First-principles data

formula; case; theory; remark; reactive adsorption energy from the gas (negative if exothermic) [eV]
ZnEt2 adsorbed on Ge(100)-(2×1), with one Cl on each dimer atom; coverage 0.78 per nm², reacted: split into ZnC2H5Cl (with Cl from the surface, unbound) and C2H5 (on Ge), 1 Zn-C bond opened; RPBE-D3//r²SCAN+rVV10; "not checked against measurements; other products may be lower"; -1.32
SiH2Cl2 adsorbed on bare TiN(100); coverage 0.86 per nm², reacted: split into SiH2Cl (on Ti) and Cl (on Ti), 1 Si-Cl bond opened; r²SCAN+rVV10; "this method missed its lab check; other products may be lower"; -1.94
AlHMe2 adsorbed on Si(100)-(2×1), with one Cl on each dimer atom; coverage 0.85 per nm², reacted: split into AlCH4Cl (with Cl from the surface, on Cl) and CH3 (on Si), 1 Al-C bond opened; rev-vdW-DF2//r²SCAN+rVV10; "not checked against measurements; counts from the monomer, though the vapour can be largely dimers; other products may be lower"; -1.32
HCOOH on amorphous Al2O3 with 7.2 OH/nm²; coverage 0.90 per nm², reacted: split into CHO2 (on Al) and H (on O), 1 O-H bond opened; rev-vdW-DF2//r²SCAN+rVV10; "not checked against measurements; one small patch, and a learned potential made the glass; the surface is metastable, as it has a lower form; other products may be lower"; -1.29
HBr on the bare (101) surface of anatase TiO2; coverage 0.86 per nm², reacted: split into Br (on Ti) and H (on O), 1 Br-H bond opened; HSE06-D3//r²SCAN+rVV10; "not checked against measurements; other products may be lower"; -1.19
AlH3(NMe3) adsorbed on Ru(0001), with a quarter layer of O in hcp hollows (2×2); coverage 0.99 per nm², reacted: split into AlC3H11N (on O and Ru) and H (on Ru), 1 Al-H bond opened; vdW-DF2; "not checked against measurements; other products may be lower"; -2.55
MoOCl4 adsorbed on bare Cu(111); coverage 1.14 per nm², reacted: split into MoOCl3 (on Cu) and Cl (on Cu), 1 Mo-Cl bond opened; rev-vdW-DF2; "the same calculation in r2SCAN+rVV10 missed its lab check; other products may be lower"; -2.31
HCl on clean Co(0001); coverage 1.19 per nm², reacted: split into Cl (on Co) and H (on Co), 1 Cl-H bond opened; r²SCAN+rVV10; "this method missed its lab check; other products may be lower"; -2.33